At the r²SCAN+rVV10 level, Cs2GdLaS4 (No. 164) shows a quadrupole coupling size (La) of 20.2 MHz, a highest NQR line (La) of 4.33 MHz, a field gradient Vzz (Gd) of 7.84 ×10²¹ V/m², a field gradient's asymmetry (Gd) of 0.00, a quadrupole coupling size (Gd) of 241 MHz and a highest NQR line (Gd) of 120 MHz.

According to r²SCAN, Cu9In2Zr (No. 166) has a quadrupole coupling size (In) of 31.3 MHz and a highest NQR line (In) of 5.22 MHz.

According to r²SCAN+rVV10, In2NbCl6 (P21/c) has a quadrupole coupling size (Nb) of 76.5 MHz and a highest NQR line (Nb) of 12.7 MHz.

According to r²SCAN+rVV10, Ag2AsSe4Tl (No. 23) has a quadrupole coupling size (As) of 7.48 MHz, a highest NQR line (As) of 3.89 MHz, a field gradient Vzz (Se) of 45.8 ×10²¹ V/m² and a field gradient's asymmetry (Se) of 0.37.